- dissociation of SnCl4(NH3)⁻ into SnCl3(NH3) and Cl⁻ in the gas phase: ωB97M-V//ωB97X-D3(BJ) (remark: not checked against measurements) 0 K dissociation energy 1.93 eV
- the gas-phase dissociation BClBr⁻ → BCl⁻ + Br: ωB97M-V//ωB97X-D3(BJ) (remark: not checked against measurements) 0 K dissociation energy 4.22 eV
- the gas-phase dissociation GeHF3⁺ → GeHF2 + F⁺: ωB97M-V//ωB97X-D3(BJ) (remark: not checked against measurements) 0 K dissociation energy 9.60 eV
- dissociation of InHBr⁻ into InH and Br⁻ in the gas phase: ωB97M-V//ωB97X-D3(BJ) (remark: not checked against measurements) 0 K dissociation energy 1.15 eV